{"compound": "(50-52) twin boundary in WC-type WC", "method": "r²SCAN", "minimum C–C separation [Å]": 1.45, "d_min(C-W) [Å]": 2.10, "minimum W–W separation [Å]": 2.64}